Computed values

Cu_Al at the CSL interface between Al3Sc(111) and bilayer graphene, substitution at the most compressed Al site, coverage one solute per 0.87 nm², 3:16 surface-cell coincidence, twist 30°, graphene strained 1.8%/1.8%
functional: r2SCAN+rVV10
remark: not checked against measurements; an idealized interface, with no sites tried inside the graphene
solute binding energy relative to a substitutional site in bulk Al3Sc, negative if bound: 0.46 eV

Mg substituting for Al at the Σ5 (310)[001] symmetric tilt grain boundary in L1_2-Al3Sc, Al substitutional site, 1.9 Å off the boundary plane, 1 solute/1.06 nm²
functional: r2SCAN
remark: not checked against measurements
solute binding energy relative to a substitutional site in bulk Al3Sc, negative if bound: 0.01 eV